{"formula": "VPd", "sg": "Pmma", "case": "+1.5% uniaxial strain along [100]", "xc": "rev-vdW-DF2", "remark": "without LO-TO splitting", "top zone-centre optical mode [cm^-1]": 238}
{"formula": "alpha-PbO2-type GeO2", "sg": "Pbcn", "case": "+3.6% shear strain between [001] and [010]", "xc": "rigid-ion Morse (force field)", "remark": "without LO-TO splitting", "top zone-centre optical mode [cm^-1]": 941, "measured": "unstrained GeO2 (rutile, P42/mnm): highest zone-centre phonon = 870 cm⁻¹ (single crystal, B2g, Raman)"}